DFT results

compound, space group, case, theory, remark, result
Co₂Fe₃Ni(010) surface, Cmmm, slab thickness = 17.5 Å, RPBE, doubtful: it includes the strain energy of another functional's geometry, surface energy per unit area 2.38 J m-2
NbS₄Se₂W₂, Cm, -, PBE+D3(BJ), -, Fermi-level density of states 0.366 states/eV per atom
PdSSe, P2₁/c, "neutral palladium monovacancy (site 1 of 2), 24-atom cell, μ_i = μ_i(pure element)", PW91, doubtful: it includes the strain energy of another functional's geometry, E_form 1.23 eV
ordered Ga₀.₅Al₁.₅O₃(112̄0) surface, R3̄, slab thickness = 9.7 Å, PBE+D3(BJ), -, E_vac − E_CBM 4.29 eV